Calculated properties

compound	case	theory	remark	d_min(Cl–Ni), adsorbate Cl to surface Ni [Å]	d_min(Si–Ni), adsorbate Si to surface Ni [Å]	longest Cl-Si bond length in the adsorbate [Å]	Si-H bond length of the adsorbed species [Å]
SiHCl2 adsorbed on Ni/Si-terminated NiSi(111) precovered with 7.8 Ni per nm²	1.16 nm² cell	rev-vdW-DF2	an adsorbed state may be short-lived	2.34	2.20	2.22	1.49